Sn8RhIr5 (P1) by SevenNet-0 (machine-learned potential) => bulk modulus 121 GPa
Al3Au3SeS5 (Cm) by MACE-MPA-0 (machine-learned potential) => bulk modulus 78 GPa
Ti6WIr5 (Cmmm) by GGA-PBEsol => bulk modulus 242 GPa
Cd4Mg2S4TeSe (Cm) by SevenNet-0 (machine-learned potential) => bulk modulus 47 GPa
Ti2Ni12AlGa (I4/mmm) by GGA-PBEsol => bulk modulus 212 GPa
Ti5Nb (P2/m) by GGA-PBEsol (remark: doubtful: it relaxed to a cell whose proportions differ from the given one's by over 8%) => bulk modulus 126 GPa
Cu2Ni12PtAl (I4/mmm) by EAM (force field) => bulk modulus 167 GPa
Pd3CoFe2 (P4/mmm) by GGA-PBEsol => bulk modulus 200 GPa
Ga2NiSc (Cmcm) by r²SCAN => bulk modulus 119 GPa
NbMg2Ca3O6 (C2) by SevenNet-0 (machine-learned potential) => bulk modulus 119 GPa
RaBa3Te4 (Pm-3m) by HSE => bulk modulus 30 GPa
AuCa2O2Cl (R-3m) by HSE => bulk modulus 63 GPa
TiVO4 (Pca21) by MACE-MPA-0 (machine-learned potential) => bulk modulus 164 GPa
SnV4C2Se (P-6m2) by GGA-PBEsol => bulk modulus 176 GPa
TiAuAl (Cmcm) by SevenNet-0 (machine-learned potential) => bulk modulus 144 GPa
Pd3Si (I-4) by MACE-MPA-0 (machine-learned potential) => bulk modulus 160 GPa
MoScMgO4 (Imma) by GGA-PBEsol => bulk modulus 180 GPa
HgZn4STe4 (Imm2) by Stillinger-Weber (force field) => bulk modulus 58 GPa
Hf4SeSTe6 (P3m1) by rev-vdW-DF2 => bulk modulus 26 GPa
Ti3RhZn2 (P4mm) by GGA-PBEsol => bulk modulus 143 GPa
Pt3Al2 (P63/mmc) by MEAM (force field) => bulk modulus 180 GPa
CdLiI3 (C2/m) by PET-MAD-S 1.6+D3(BJ) (machine-learned potential) => bulk modulus 12 GPa
Pt6RhCo2Sc3 (C2/m) by MACE-MPA-0 (machine-learned potential) => bulk modulus 188 GPa
Al7P3As4 (Cm) by GFN1-xTB (tight binding) => bulk modulus 69 GPa
BiSn4In4Sb3 (P3m1) by MACE-MPA-0 (machine-learned potential) => bulk modulus 30 GPa
Zn2MgSSe2 (I-4m2) by GGA-PBEsol => bulk modulus 62 GPa
LaNi4In6 (I-42m) by GGA-PBEsol => bulk modulus 98 GPa
Cu4Mg4ScCa (P-1) by MACE-MPA-0 (machine-learned potential) => bulk modulus 48 GPa
SnNiCoZr (F-43m) by MACE-MPA-0 (machine-learned potential) => bulk modulus 155 GPa
ZnPtSr (Pnma) by GGA-PBEsol => bulk modulus 76 GPa
Ir2VTiSc (I-4m2) by r²SCAN => bulk modulus 177 GPa
Co4Fe3CrMn3Si5 (R3m) by MACE-MPA-0 (machine-learned potential) => bulk modulus 190 GPa